Relaxed structures from a DFT study of C substituting for Si at the coincidence interface of C54 TiSi2(001) with Ta-terminated WC-type TaN(0001)

They can include metastable forms and reference structures, such as a clean host or a free molecule. Learned potentials proposed many of the starting structures, and made any amorphous part.

A slab (CN57Si83Ta76Ti42), relaxed in r2SCAN with the first 59 atoms held:
259
Lattice="11.873 4.1324 0 2.3153 12.3972 0 0 0 34.83" pbc="T T F"
N 11.844 4.145 13.745
N 8.96 4.377 13.738
N 6.085 4.59 13.733
N 10.556 6.762 13.746
N 7.686 6.989 13.722
N 4.837 7.207 13.717
N 1.982 7.398 13.747
N 12.201 9.172 13.735
N 6.466 9.595 13.705
N 3.54 9.807 13.711
N 9.671 14.342 13.713
N 4.454 2.196 13.775
N 1.575 2.393 13.783
N 3.201 4.788 13.755
N 9.325 9.377 13.777
N 10.945 11.767 13.788
N 8.063 11.978 13.762
N 5.159 12.203 13.761
N 12.563 14.166 13.763
Ta 7.452 3.585 15.12
Ta 4.952 8.907 15.101
Ta 4.6 3.892 15.247
Ta 1.677 4.059 15.21
Ta 11.893 5.793 15.221
Ta 8.993 6.063 15.205
Ta 6.201 6.26 15.228
Ta 3.402 6.442 15.21
Ta 10.73 8.451 15.205
Ta 7.803 8.623 15.22
Ta 2.095 9.028 15.248
Ta 12.369 10.837 15.216
Ta 6.556 11.261 15.179
Ta 3.634 11.432 15.209
Ta 11.091 13.462 15.218
Ta 8.157 13.649 15.183
Ta 2.965 1.464 15.34
Ta 9.436 11.041 15.331
Ta 12.641 15.888 15.252
Si 10.111 5.504 17.448
Si 2.297 7.098 17.423
Si 11.968 9.564 17.449
Si 7.32 9.838 17.435
Si 5.025 10.939 17.399
Si 9.688 13.972 17.405
Si 5.088 2.686 17.46
Si 5.08 5.472 17.479
Si 7.348 7.04 17.46
Si 12.4 7.008 17.458
Ti 7.539 4.386 17.619
Ti 4.884 8.118 17.614
Si 2.646 9.87 17.597
Si 12.076 15.005 17.581
Ti 2.792 4.176 17.679
Ti 9.619 8.371 17.657
Ti 11.904 12.332 17.666
Ti 2.766 12.532 17.655
Ti 7.364 12.45 17.655
Si 2.771 1.491 17.88
Si 9.625 11.016 17.877
C 7.71 6.981 5.245
Ta 9.089 6.034 6.445
Ta 6.201 6.252 6.442
Ta 7.822 8.65 6.444
Ta 2.972 1.469 6.509
Ta 7.473 3.654 6.517
Ta 4.573 3.846 6.51
Ta 1.69 4.072 6.512
Ta 11.986 5.813 6.513
Ta 3.292 6.466 6.508
Ta 10.689 8.426 6.521
Ta 4.948 8.856 6.513
Ta 2.07 9.071 6.503
Ta 12.301 10.814 6.507
Ta 9.447 11.068 6.513
Ta 6.55 11.278 6.509
Ta 3.688 11.463 6.508
Ta 11.051 13.445 6.506
Ta 8.172 13.667 6.511
Ta 12.686 15.799 6.509
N 4.468 2.196 7.987
N 1.589 2.407 7.989
N 11.858 4.145 7.982
N 8.975 4.355 7.981
N 6.081 4.573 7.981
N 3.195 4.797 7.982
N 10.597 6.762 7.986
N 7.704 6.979 7.975
N 4.807 7.197 7.978
N 1.936 7.409 7.981
N 12.188 9.15 7.978
N 9.329 9.384 7.985
N 6.433 9.602 7.98
N 3.565 9.799 7.971
N 10.934 11.769 7.984
N 8.056 11.993 7.983
N 5.177 12.201 7.985
N 12.555 14.153 7.981
N 9.671 14.383 7.975
Ta 2.971 1.469 9.414
Ta 7.469 3.645 9.398
Ta 4.584 3.86 9.406
Ta 1.702 4.075 9.41
Ta 11.964 5.816 9.409
Ta 9.086 6.035 9.389
Ta 6.202 6.252 9.385
Ta 3.32 6.467 9.401
Ta 10.697 8.428 9.407
Ta 7.821 8.649 9.388
Ta 4.941 8.862 9.393
Ta 2.059 9.077 9.401
Ta 12.312 10.821 9.407
Ta 9.435 11.042 9.411
Ta 6.557 11.259 9.403
Ta 3.676 11.472 9.404
Ta 11.053 13.432 9.405
Ta 8.168 13.652 9.407
Ta 12.668 15.822 9.404
N 7.703 6.98 10.845
N 4.823 7.193 10.845
N 6.444 9.592 10.847
N 4.465 2.192 10.869
N 1.59 2.408 10.871
N 11.848 4.15 10.863
N 8.97 4.369 10.852
N 6.084 4.586 10.852
N 3.202 4.798 10.862
N 10.581 6.761 10.859
N 1.942 7.412 10.858
N 12.198 9.154 10.864
N 9.32 9.377 10.861
N 3.556 9.806 10.851
N 10.935 11.763 10.865
N 8.057 11.982 10.864
N 5.171 12.204 10.865
N 12.552 14.154 10.86
N 9.669 14.37 10.856
Ta 2.965 1.468 12.336
Ta 7.467 3.64 12.291
Ta 4.583 3.856 12.314
Ta 1.703 4.075 12.318
Ta 11.956 5.819 12.316
Ta 9.081 6.037 12.299
Ta 6.201 6.252 12.29
Ta 3.327 6.464 12.304
Ta 10.698 8.433 12.312
Ta 7.825 8.653 12.296
Ta 4.942 8.865 12.281
Ta 2.059 9.081 12.308
Ta 12.32 10.821 12.314
Ta 9.442 11.039 12.332
Ta 6.558 11.26 12.303
Ta 3.67 11.476 12.305
Ta 11.054 13.425 12.312
Ta 8.168 13.644 12.308
Ta 12.662 15.821 12.311
Ti 3.792 6.251 19.618
Ti 8.613 6.257 19.616
Si 8.685 3.515 19.704
Si 6.184 4.848 19.686
Si 10.972 4.842 19.721
Si 1.405 4.877 19.69
Si 11 7.625 19.681
Si 6.229 7.658 19.694
Si 3.728 8.992 19.705
Ti 6.154 10.38 19.698
Si 13.293 11.805 19.721
Ti 8.564 14.519 19.715
Ti 1.461 2.145 19.802
Si 3.917 3.477 19.78
Si 8.489 9.028 19.773
Ti 10.944 10.356 19.8
Si 3.854 11.783 19.795
Si 8.532 11.793 19.832
Si 6.19 13.104 19.835
Si 10.864 13.121 19.804
Ti 13.299 14.52 19.775
Si 3.784 4.882 21.838
Si 8.549 4.882 21.829
Ti 6.2 6.247 21.839
Si 3.843 7.625 21.825
Si 8.614 7.625 21.837
Si 6.127 8.974 21.848
Si 1.452 0.727 21.901
Ti 3.857 2.127 21.92
Si 1.501 3.546 21.896
Si 6.275 3.53 21.86
Ti 1.431 6.252 21.856
Ti 10.97 6.251 21.87
Si 10.897 8.958 21.898
Ti 3.793 10.365 21.881
Ti 8.545 10.372 21.917
Si 6.206 11.742 21.909
Si 10.942 11.779 21.899
Si 8.521 13.146 21.916
Si 13.27 13.123 21.875
Ti 10.921 14.547 21.879
Si 13.323 15.91 21.884
Si 0.312 1.441 24.016
Si 2.605 2.81 24.016
Si 7.373 2.804 24.014
Ti 5.015 4.187 23.974
Ti 9.777 4.199 23.981
Si 2.664 5.579 23.995
Si 7.425 5.576 23.994
Si 4.97 6.933 23.964
Si 9.725 6.94 24.005
Ti 2.622 8.313 23.985
Ti 7.38 8.309 23.971
Ti 12.131 8.313 24.02
Si 5.028 9.696 23.989
Si 9.785 9.687 24.029
Si 12.092 11.048 23.986
Si 2.583 11.081 24.008
Ti 9.736 12.44 24.039
Ti 4.987 12.451 24.014
Si 7.388 13.832 24.026
Si 12.139 13.839 23.973
Si 7.334 11.039 24.05
Si 2.703 1.446 26.14
Si 5.032 2.812 26.12
Si 4.982 5.585 26.079
Si 9.787 5.562 26.11
Si 2.557 6.954 26.133
Si 7.338 6.969 26.15
Ti 4.977 8.298 26.135
Si 2.658 9.71 26.118
Si 7.428 9.672 26.134
Si 12.121 9.727 26.134
Si 5.033 11.026 26.123
Ti 12.114 12.46 26.095
Si 9.805 13.847 26.147
Si 12.116 15.185 26.099
Ti 2.635 4.193 26.178
Ti 7.399 4.197 26.189
Si 12.111 6.951 26.155
Ti 9.732 8.305 26.195
Si 9.677 11.024 26.21
Ti 2.642 12.449 26.199
Ti 7.384 12.478 26.188
Ti 1.458 2.099 28.237
Si 8.788 3.447 28.225
Si 4.019 3.464 28.244
Si 1.306 4.899 28.229
Si 10.841 4.948 28.227
Si 6.039 5.114 28.199
Ti 8.564 6.218 28.216
Ti 3.75 6.252 28.228
Si 3.689 8.977 28.237
Ti 6.321 10.377 28.232
Ti 8.613 14.57 28.231
Si 11.039 7.592 28.269
Si 6.371 7.728 28.267
Ti 10.949 10.4 28.293
Si 4.036 11.629 28.264
Si 8.669 11.78 28.344
Si 13.248 11.822 28.28
Si 10.931 13.1 28.276
Si 6.078 13.233 28.272
Ti 13.344 14.546 28.254

A slab (CN57Si83Ta76Ti42), relaxed in r2SCAN with the first 59 atoms held:
259
Lattice="11.873 4.1324 0 2.3153 12.3972 0 0 0 34.83" pbc="T T F"
N 11.844 4.145 13.745
N 8.96 4.377 13.738
N 6.085 4.59 13.733
N 10.556 6.762 13.746
N 7.686 6.989 13.722
N 4.837 7.207 13.717
N 1.982 7.398 13.747
N 12.201 9.172 13.735
N 6.466 9.595 13.705
N 3.54 9.807 13.711
N 9.671 14.342 13.713
N 4.454 2.196 13.775
N 1.575 2.393 13.783
N 3.201 4.788 13.755
N 9.325 9.377 13.777
N 10.945 11.767 13.788
N 8.063 11.978 13.762
N 5.159 12.203 13.761
N 12.563 14.166 13.763
Ta 7.452 3.585 15.12
Ta 4.952 8.907 15.101
Ta 4.6 3.892 15.247
Ta 1.677 4.059 15.21
Ta 11.893 5.793 15.221
Ta 8.993 6.063 15.205
Ta 6.201 6.26 15.228
Ta 3.402 6.442 15.21
Ta 10.73 8.451 15.205
Ta 7.803 8.623 15.22
Ta 2.095 9.028 15.248
Ta 12.369 10.837 15.216
Ta 6.556 11.261 15.179
Ta 3.634 11.432 15.209
Ta 11.091 13.462 15.218
Ta 8.157 13.649 15.183
Ta 2.965 1.464 15.34
Ta 9.436 11.041 15.331
Ta 12.641 15.888 15.252
Si 10.111 5.504 17.448
Si 2.297 7.098 17.423
Si 11.968 9.564 17.449
Si 7.32 9.838 17.435
Si 5.025 10.939 17.399
Si 9.688 13.972 17.405
Si 5.088 2.686 17.46
Si 5.08 5.472 17.479
Si 7.348 7.04 17.46
Si 12.4 7.008 17.458
Ti 7.539 4.386 17.619
Ti 4.884 8.118 17.614
Si 2.646 9.87 17.597
Si 12.076 15.005 17.581
Ti 2.792 4.176 17.679
Ti 9.619 8.371 17.657
Ti 11.904 12.332 17.666
Ti 2.766 12.532 17.655
Ti 7.364 12.45 17.655
Si 2.771 1.491 17.88
Si 9.625 11.016 17.877
Ta 2.973 1.469 6.51
Ta 7.47 3.642 6.503
Ta 4.588 3.86 6.507
Ta 1.707 4.078 6.51
Ta 11.966 5.819 6.509
Ta 9.086 6.036 6.504
Ta 6.204 6.253 6.501
Ta 3.323 6.47 6.504
Ta 10.701 8.429 6.508
Ta 7.821 8.647 6.503
Ta 4.939 8.864 6.5
Ta 2.058 9.081 6.504
Ta 12.316 10.82 6.508
Ta 9.436 11.039 6.509
Ta 6.555 11.258 6.506
Ta 3.674 11.475 6.505
Ta 11.05 13.43 6.507
Ta 8.169 13.648 6.508
Ta 12.666 15.823 6.506
N 4.471 2.192 7.983
N 1.591 2.411 7.985
N 11.849 4.152 7.981
N 8.969 4.368 7.977
N 6.086 4.585 7.976
N 3.206 4.802 7.981
N 10.585 6.762 7.981
N 7.704 6.979 7.975
N 4.822 7.195 7.974
N 1.941 7.413 7.979
N 12.2 9.153 7.983
N 9.32 9.373 7.981
N 6.439 9.59 7.975
N 3.556 9.807 7.976
N 10.934 11.763 7.983
N 8.055 11.981 7.982
N 5.172 12.2 7.981
N 12.549 14.155 7.979
N 9.668 14.371 7.98
Ta 2.971 1.469 9.411
Ta 7.468 3.642 9.397
Ta 4.586 3.859 9.404
Ta 1.706 4.077 9.408
Ta 11.964 5.819 9.407
Ta 9.084 6.036 9.399
Ta 6.204 6.253 9.395
Ta 3.322 6.469 9.399
Ta 10.7 8.429 9.405
Ta 7.821 8.647 9.398
Ta 4.939 8.864 9.392
Ta 2.058 9.08 9.4
Ta 12.316 10.82 9.406
Ta 9.436 11.039 9.409
Ta 6.554 11.258 9.401
Ta 3.672 11.475 9.402
Ta 11.05 13.429 9.404
Ta 8.168 13.647 9.404
Ta 12.665 15.823 9.402
N 4.823 7.195 10.845
N 6.442 9.592 10.847
N 3.555 9.808 10.849
N 4.466 2.191 10.867
N 1.59 2.409 10.869
N 11.846 4.152 10.86
N 8.968 4.368 10.852
N 6.084 4.584 10.852
N 3.205 4.799 10.859
N 10.582 6.762 10.859
N 7.703 6.98 10.851
N 1.944 7.412 10.858
N 12.2 9.154 10.862
N 9.322 9.376 10.861
N 10.935 11.761 10.864
N 8.057 11.98 10.861
N 5.171 12.204 10.863
N 12.551 14.155 10.859
N 9.668 14.368 10.854
Ta 2.965 1.468 12.334
Ta 7.467 3.639 12.291
Ta 4.583 3.855 12.313
Ta 1.704 4.075 12.317
Ta 11.957 5.819 12.316
Ta 9.082 6.037 12.303
Ta 6.2 6.252 12.294
Ta 3.327 6.464 12.304
Ta 10.699 8.433 12.312
Ta 7.825 8.654 12.299
Ta 4.942 8.866 12.281
Ta 2.059 9.081 12.308
Ta 12.321 10.821 12.314
Ta 9.443 11.039 12.332
Ta 6.557 11.261 12.303
Ta 3.67 11.477 12.304
Ta 11.054 13.424 12.311
Ta 8.168 13.643 12.307
Ta 12.662 15.821 12.311
Ti 3.792 6.251 19.61
Ti 8.613 6.255 19.617
Si 8.685 3.511 19.705
Si 6.181 4.847 19.686
Si 10.971 4.842 19.725
Si 1.404 4.878 19.698
Si 11 7.627 19.688
Si 6.232 7.655 19.689
Si 3.726 8.994 19.702
Ti 6.153 10.379 19.692
Si 13.294 11.8 19.723
Ti 8.563 14.52 19.708
Ti 1.462 2.147 19.809
Si 3.919 3.479 19.776
Si 8.486 9.03 19.77
Ti 10.942 10.354 19.805
Si 3.857 11.785 19.796
Si 8.529 11.79 19.832
Si 6.193 13.106 19.83
Si 10.862 13.12 19.808
Ti 13.301 14.521 19.776
Si 3.784 4.885 21.828
Si 8.554 4.874 21.832
Ti 6.206 6.246 21.84
Si 3.848 7.621 21.816
Si 8.611 7.628 21.828
Si 6.129 8.976 21.837
Si 1.444 0.723 21.906
Ti 3.846 2.131 21.909
Si 1.5 3.55 21.913
Si 6.278 3.531 21.851
Ti 1.429 6.257 21.872
Ti 10.975 6.251 21.877
Si 10.897 8.959 21.914
Ti 3.785 10.362 21.879
Ti 8.555 10.368 21.92
Si 6.192 11.741 21.891
Si 10.95 11.777 21.91
Si 13.268 13.118 21.87
Si 8.519 13.155 21.905
Ti 10.917 14.545 21.886
Si 13.321 15.911 21.892
Si 4.968 6.92 23.949
Si 2.607 2.796 24.03
Si 7.378 2.807 24.037
Ti 5.018 4.18 23.961
Ti 9.769 4.187 23.993
Si 2.658 5.555 23.997
Si 7.43 5.56 24.003
Si 9.739 6.984 23.984
Ti 2.628 8.316 23.97
Ti 7.378 8.316 23.965
Ti 12.134 8.327 24.043
Si 5.026 9.705 23.972
Si 12.079 11.05 24.029
Si 2.571 11.085 24.029
Si 7.334 11.063 23.994
Ti 4.986 12.458 24.012
Ti 9.727 12.453 24.029
Si 12.145 13.803 23.975
Si 7.383 13.854 23.996
Si 0.298 1.441 24.056
Si 9.798 9.707 24.075
Si 9.728 5.647 26.046
Si 5.075 2.803 26.116
Si 5.07 5.552 26.072
Si 2.62 6.937 26.081
Si 7.325 6.964 26.098
Si 12.259 6.953 26.135
Ti 4.971 8.316 26.105
Si 2.635 9.72 26.116
Si 7.379 9.704 26.101
Si 4.91 11.051 26.121
Ti 7.353 12.44 26.103
Si 9.718 13.872 26.14
Si 12.067 15.09 26.063
Si 2.732 1.402 26.163
Ti 2.669 4.189 26.199
Ti 9.757 8.278 26.244
Si 12.108 9.694 26.229
Si 9.656 11.083 26.212
Ti 12.119 12.429 26.206
Ti 7.484 4.194 26.253
Ti 2.561 12.475 26.254
Si 9.918 4.198 28.073
Si 11.003 6.474 28.093
Si 4.066 3.468 28.229
Ti 3.86 6.236 28.15
Si 6.232 7.649 28.193
Si 3.668 9.025 28.242
Si 8.396 9.147 28.228
Ti 6.116 10.329 28.234
Ti 13.105 14.219 28.201
Ti 1.655 2.196 28.299
Si 6.071 5.011 28.28
Ti 8.456 6.304 28.256
Ti 10.991 10.726 28.305
Si 3.973 11.767 28.26
Si 6.187 13.034 28.291
Ti 8.551 14.448 28.258
Si 1.21 4.851 28.351
Si 1.714 7.365 28.355
Si 8.434 11.773 28.379
C 12.034 12.458 28.357
Si 7.889 3.849 29.177

A slab (CN57Si83Ta76Ti42), relaxed in r2SCAN with the first 59 atoms held:
259
Lattice="11.873 4.1324 0 2.3153 12.3972 0 0 0 34.83" pbc="T T F"
N 11.844 4.145 13.745
N 8.96 4.377 13.738
N 6.085 4.59 13.733
N 10.556 6.762 13.746
N 7.686 6.989 13.722
N 4.837 7.207 13.717
N 1.982 7.398 13.747
N 12.201 9.172 13.735
N 6.466 9.595 13.705
N 3.54 9.807 13.711
N 9.671 14.342 13.713
N 4.454 2.196 13.775
N 1.575 2.393 13.783
N 3.201 4.788 13.755
N 9.325 9.377 13.777
N 10.945 11.767 13.788
N 8.063 11.978 13.762
N 5.159 12.203 13.761
N 12.563 14.166 13.763
Ta 7.452 3.585 15.12
Ta 4.952 8.907 15.101
Ta 4.6 3.892 15.247
Ta 1.677 4.059 15.21
Ta 11.893 5.793 15.221
Ta 8.993 6.063 15.205
Ta 6.201 6.26 15.228
Ta 3.402 6.442 15.21
Ta 10.73 8.451 15.205
Ta 7.803 8.623 15.22
Ta 2.095 9.028 15.248
Ta 12.369 10.837 15.216
Ta 6.556 11.261 15.179
Ta 3.634 11.432 15.209
Ta 11.091 13.462 15.218
Ta 8.157 13.649 15.183
Ta 2.965 1.464 15.34
Ta 9.436 11.041 15.331
Ta 12.641 15.888 15.252
Si 10.111 5.504 17.448
Si 2.297 7.098 17.423
Si 11.968 9.564 17.449
Si 7.32 9.838 17.435
Si 5.025 10.939 17.399
Si 9.688 13.972 17.405
Si 5.088 2.686 17.46
Si 5.08 5.472 17.479
Si 7.348 7.04 17.46
Si 12.4 7.008 17.458
Ti 7.539 4.386 17.619
Ti 4.884 8.118 17.614
Si 2.646 9.87 17.597
Si 12.076 15.005 17.581
Ti 2.792 4.176 17.679
Ti 9.619 8.371 17.657
Ti 11.904 12.332 17.666
Ti 2.766 12.532 17.655
Ti 7.364 12.45 17.655
Si 2.771 1.491 17.88
Si 9.625 11.016 17.877
Ta 2.973 1.469 6.51
Ta 7.47 3.642 6.503
Ta 4.588 3.86 6.507
Ta 1.707 4.078 6.51
Ta 11.966 5.819 6.509
Ta 9.086 6.036 6.504
Ta 6.204 6.253 6.501
Ta 3.323 6.47 6.504
Ta 10.701 8.429 6.508
Ta 7.821 8.647 6.503
Ta 4.939 8.864 6.5
Ta 2.058 9.081 6.504
Ta 12.316 10.82 6.508
Ta 9.436 11.039 6.509
Ta 6.555 11.258 6.506
Ta 3.674 11.475 6.506
Ta 11.05 13.43 6.507
Ta 8.169 13.648 6.508
Ta 12.666 15.823 6.506
N 4.471 2.192 7.983
N 1.591 2.411 7.985
N 11.849 4.152 7.981
N 8.969 4.368 7.977
N 6.086 4.585 7.976
N 3.206 4.802 7.981
N 10.585 6.762 7.981
N 7.704 6.979 7.975
N 4.822 7.195 7.974
N 1.941 7.413 7.979
N 12.2 9.153 7.983
N 9.32 9.373 7.981
N 6.439 9.59 7.975
N 3.556 9.807 7.976
N 10.934 11.763 7.983
N 8.055 11.981 7.982
N 5.172 12.2 7.981
N 12.549 14.155 7.979
N 9.668 14.371 7.98
Ta 2.971 1.469 9.411
Ta 7.468 3.642 9.397
Ta 4.586 3.858 9.404
Ta 1.706 4.077 9.408
Ta 11.964 5.819 9.407
Ta 9.084 6.036 9.399
Ta 6.204 6.253 9.395
Ta 3.322 6.469 9.399
Ta 10.7 8.429 9.405
Ta 7.821 8.647 9.398
Ta 4.939 8.864 9.392
Ta 2.057 9.08 9.4
Ta 12.316 10.82 9.406
Ta 9.436 11.039 9.409
Ta 6.554 11.258 9.401
Ta 3.672 11.475 9.402
Ta 11.05 13.429 9.404
Ta 8.168 13.647 9.405
Ta 12.665 15.823 9.402
N 4.823 7.195 10.845
N 6.442 9.592 10.847
N 3.555 9.808 10.849
N 4.466 2.191 10.867
N 1.59 2.409 10.869
N 11.846 4.152 10.86
N 8.968 4.368 10.852
N 6.084 4.584 10.852
N 3.205 4.799 10.859
N 10.582 6.762 10.859
N 7.703 6.98 10.851
N 1.944 7.412 10.858
N 12.2 9.154 10.862
N 9.322 9.376 10.861
N 10.935 11.761 10.865
N 8.057 11.98 10.861
N 5.171 12.204 10.863
N 12.551 14.155 10.859
N 9.668 14.368 10.854
Ta 2.965 1.468 12.335
Ta 7.467 3.639 12.291
Ta 4.583 3.855 12.313
Ta 1.704 4.075 12.317
Ta 11.957 5.819 12.316
Ta 9.082 6.037 12.303
Ta 6.2 6.252 12.294
Ta 3.327 6.464 12.304
Ta 10.699 8.433 12.312
Ta 7.825 8.654 12.299
Ta 4.942 8.866 12.281
Ta 2.059 9.081 12.308
Ta 12.321 10.821 12.314
Ta 9.443 11.039 12.332
Ta 6.557 11.261 12.303
Ta 3.67 11.477 12.304
Ta 11.054 13.424 12.312
Ta 8.168 13.643 12.307
Ta 12.662 15.821 12.311
Ti 3.793 6.254 19.612
Ti 8.614 6.256 19.617
Si 8.681 3.506 19.708
Si 6.187 4.844 19.683
Si 10.968 4.829 19.72
Si 1.405 4.878 19.69
Si 10.998 7.625 19.672
Si 6.23 7.659 19.688
Si 3.73 8.994 19.708
Ti 6.157 10.382 19.703
Si 13.295 11.811 19.724
Ti 8.562 14.516 19.709
Ti 1.454 2.143 19.8
Si 3.908 3.473 19.775
Si 8.493 9.029 19.778
Ti 10.948 10.357 19.798
Si 3.852 11.784 19.801
Si 8.537 11.795 19.836
Si 6.191 13.101 19.833
Si 10.863 13.119 19.81
Ti 13.297 14.518 19.784
Si 6.276 3.526 21.848
Si 3.788 4.885 21.818
Si 8.556 4.873 21.829
Ti 6.202 6.247 21.824
Ti 10.972 6.248 21.846
Si 3.839 7.63 21.823
Si 8.615 7.628 21.837
Si 6.142 8.967 21.846
Si 1.439 0.722 21.913
Ti 3.866 2.122 21.909
Si 1.483 3.556 21.878
Ti 1.422 6.262 21.857
Si 10.902 8.953 21.894
Ti 3.784 10.365 21.883
Ti 8.54 10.381 21.927
Si 6.197 11.753 21.921
Si 10.944 11.772 21.907
Si 8.507 13.148 21.92
Si 13.265 13.128 21.9
Ti 10.923 14.535 21.89
Si 13.329 15.914 21.904
Si 0.297 1.452 24.039
Si 2.591 2.803 23.958
Si 7.352 2.789 23.987
Ti 5.003 4.17 23.953
Ti 9.765 4.183 24.01
Si 2.655 5.577 23.95
Si 7.424 5.585 23.969
Si 4.985 6.924 23.952
Si 9.747 6.909 23.974
Ti 2.647 8.329 24.006
Ti 7.394 8.32 23.991
Ti 12.135 8.302 24.035
Si 5.045 9.694 23.954
Si 9.805 9.72 24.001
Si 2.567 11.051 24.049
Si 12.108 11.083 24.021
Ti 4.975 12.457 24.038
Ti 9.729 12.463 24.027
Si 12.141 13.831 24.025
Si 7.335 11.086 24.078
Si 7.353 13.842 24.092
Si 2.538 1.587 26.095
Si 4.939 2.832 26.149
Ti 2.639 4.223 26.056
Ti 7.416 4.188 26.099
Si 5.068 5.585 26.053
Si 9.83 5.589 26.13
Si 2.656 6.903 26.113
Si 7.343 6.922 26.143
Ti 5.04 8.312 26.087
Ti 9.768 8.316 26.101
Si 4.962 10.932 26.116
Si 9.71 11.083 26.145
Si 2.725 9.686 26.227
Si 7.439 9.703 26.163
Si 12.154 9.677 26.162
Ti 2.62 12.431 26.222
Ti 12.127 12.455 26.221
Si 9.664 13.855 26.169
Si 12.1 15.21 26.154
Si 12.145 6.896 26.3
Ti 7.249 12.464 26.291
Si 4.818 12.453 27.991
Si 1.326 4.799 28.241
Si 6.237 5.03 28.178
Ti 3.814 5.882 28.232
Si 1.647 7.418 28.234
Ti 6.164 2.354 28.322
Ti 3.416 2.754 28.285
Si 8.643 3.432 28.272
Si 10.707 4.772 28.261
Ti 8.588 6.255 28.262
Si 6.077 7.538 28.313
Si 8.608 8.981 28.291
Ti 6.222 10.27 28.319
Ti 10.993 10.452 28.259
Si 8.688 11.681 28.302
Si 10.752 13.269 28.282
Ti 13.228 14.351 28.251
Si 10.802 7.791 28.386
Si 3.871 8.771 28.404
C 4.858 4.004 28.826
Si 6.814 12.835 29.138
